Calculated properties

We ran r2SCAN+rVV10 on BaSbSe2F in bilayer form (remark: this method failed a lab check: normal stiffness) and found that its interlayer normal stiffness is 37.9 GPa/nm.
We ran r2SCAN+rVV10 on bilayer 1T-Nb2CS2 and found that its interlayer normal stiffness is 80.3 GPa/nm, its shear stiffness is 20.3 GPa/nm and its interlayer gap d_gap (nucleus to nucleus) is 3.03 Å.
When Nb2PdS6 in bilayer form is calculated with r2SCAN+rVV10, the interlayer normal stiffness is 65.4 GPa/nm, the shear stiffness is 25.8 GPa/nm and the interlayer gap d_gap (nucleus to nucleus) is 2.25 Å.
We ran r2SCAN+rVV10 on NbCrSe5 in bilayer form and found that its interlayer normal stiffness is 54.8 GPa/nm, its shear stiffness is 35.3 GPa/nm and its interlayer gap d_gap (nucleus to nucleus) is 0.437 Å.
When GeP2S6 in bilayer form is calculated with r2SCAN+rVV10, the interlayer normal stiffness is 56.4 GPa/nm, the shear stiffness is 12.5 GPa/nm and the interlayer gap d_gap (nucleus to nucleus) is 3.21 Å.
When bilayer VF4 is calculated with r2SCAN+rVV10 (remark: this method failed a lab check: normal stiffness), the interlayer normal stiffness is 80.4 GPa/nm.
When bilayer ThTe3 is calculated with r2SCAN+rVV10, the interlayer normal stiffness is 38.6 GPa/nm, the shear stiffness is 11.9 GPa/nm and the interlayer gap d_gap (nucleus to nucleus) is 3.29 Å.
When bilayer MgGa2Se4 is calculated with r2SCAN+rVV10, the interlayer normal stiffness is 40.8 GPa/nm, the shear stiffness is 11.1 GPa/nm and the interlayer gap d_gap (nucleus to nucleus) is 3.27 Å.
We ran r2SCAN+rVV10 on bilayer Nb3IrS8 and found that its interlayer normal stiffness is 68.3 GPa/nm, its shear stiffness is 24.4 GPa/nm and its interlayer gap d_gap (nucleus to nucleus) is 2.63 Å.
When SnI2 in bilayer form is calculated with r2SCAN+rVV10 (remark: this method failed a lab check: normal stiffness), the interlayer normal stiffness is 29.7 GPa/nm.
When Ni2SbSe2 in bilayer form is calculated with r2SCAN+rVV10, the interlayer normal stiffness is 83.1 GPa/nm, the shear stiffness is 28.4 GPa/nm and the interlayer gap d_gap (nucleus to nucleus) is 2.66 Å.
When CoSe in bilayer form is calculated with r2SCAN+rVV10, the interlayer normal stiffness is 77.7 GPa/nm, the shear stiffness is 26.4 GPa/nm and the interlayer gap d_gap (nucleus to nucleus) is 2.56 Å.